DFT results

Ba2 Se2 Te1 [No. 139], Se-site N (N_{Se}) by r²SCAN+rVV10 with HSE06 band edges -> unpaired electrons (charge +1) 2, unpaired electrons (charge 0) 1, unpaired electrons (charge -1) 0.00
GexZn1−xTe (x = 0.867) [No. 160], random substitutional alloy by HSE06 hybrid DFT -> theoretical band gap 0.95 eV